## trigonal InGaAlAs3 in P3m1
PET-MAD-S 1.6+D3(BJ) (machine-learned potential) results
enthalpy of formation: -0.45 eV per atom

## monoclinic ordered NaInSe0.5Te1.5 in C2
PET-OMat-S (machine-learned potential) results
enthalpy of formation: -0.66 eV per atom

## orthorhombic W2B3 in Imm2
r²SCAN-L results
enthalpy of formation: -0.26 eV per atom

## tetragonal PdNiAgSn in I-4m2
SevenNet-0 (machine-learned potential) results
remark: doubtful: it relaxed to a cell whose proportions differ from the given one's by over 8%
enthalpy of formation: -0.20 eV per atom

## tetragonal LiAcPH in P4/nmm
r2SCAN results
enthalpy of formation: -1.11 eV per atom

## monoclinic Pb3SnSe4 in C2/m
r2SCAN results
enthalpy of formation: -0.61 eV per atom

## monoclinic Ca4YScTe6 in C2/m
BEEF-vdW results
enthalpy of formation: -1.47 eV per atom

## In6NP5 in P3m1
r2SCAN results
enthalpy of formation: -0.23 eV per atom

## Ta2NbRuN4 in Pmm2
HSE06 results
enthalpy of formation: -0.73 eV per atom

## tetragonal LuLi5F8 in I-4m2
r²SCAN+SOC results
enthalpy of formation: -3.47 eV per atom

## Nb2CuGe in P4/mmm
HSE06 results
enthalpy of formation: -0.21 eV per atom

## hexagonal ScVB4 in P6/mmm
OFR2 results
enthalpy of formation: -0.85 eV per atom

## triclinic AgAs2F12 in P-1
HSE06+D3(BJ) results
enthalpy of formation: -1.92 eV per atom

## SrHN in I4mm
r2SCAN results
enthalpy of formation: -0.80 eV per atom

## monoclinic GaAlS3 in Cc
WC results
remark: doubtful: it includes the strain energy of another functional's geometry
enthalpy of formation: -0.87 eV per atom

## tetragonal Sc3Si2 in P4/mbm
HSE06 results
enthalpy of formation: -0.81 eV per atom